{"compound": "TiGeN2O", "space_group": "#9", "method": "TM", "remark": "doubtful: it includes the strain energy of another functional's geometry", "E_f [eV atom⁻¹]": -1.15}
{"compound": "Mn-Fe-Ni compound Mn2Fe5Ni7", "space_group": "#123", "method": "r²SCAN", "remark": "doubtful: it includes the strain energy of another functional's geometry", "E_f [eV atom⁻¹]": -0.06}
{"compound": "Ba2MgB2S6", "space_group": "#12", "method": "PBEsol", "E_f [eV atom⁻¹]": -1.30}
{"compound": "lanthanum platinum iodide (LaPtI)", "space_group": "#164", "system": "isolated sheet, layer number N = 1", "method": "r²SCAN+D3(BJ)", "E_f [eV atom⁻¹]": -1.53}
{"compound": "V5B2C", "space_group": "#140", "method": "r²SCAN+D3(BJ)", "E_f [eV atom⁻¹]": -0.65}
{"compound": "Ta5W2CN6", "space_group": "#156", "method": "PBEsol", "E_f [eV atom⁻¹]": -0.89}
{"compound": "Sb2S2Te", "space_group": "#166", "method": "LDA", "remark": "doubtful: it includes the strain energy of another functional's geometry", "E_f [eV atom⁻¹]": -0.19}
{"compound": "Lu-Sc-Ni-Ga compound LuScNiGa", "space_group": "#139", "method": "r²SCAN", "E_f [eV atom⁻¹]": -0.55}
{"compound": "Mg2Ge2SbAs3", "space_group": "#5", "method": "mBEEF", "remark": "doubtful: it includes the strain energy of another functional's geometry", "E_f [eV atom⁻¹]": -0.29}
{"compound": "calcium zinc copper germanide (Ca2ZnCu11Ge4)", "space_group": "#139", "method": "PET-OMat-S (machine-learned potential)", "E_f [eV atom⁻¹]": -0.19}
{"compound": "SrAg2GaGe", "space_group": "I4mm", "method": "MACE-MPA-0 (machine-learned potential)", "E_f [eV atom⁻¹]": -0.35}
{"compound": "barium lead hafnium oxide (Ba2Pb4HfO8)", "space_group": "#139", "method": "HSE06", "E_f [eV atom⁻¹]": -1.91}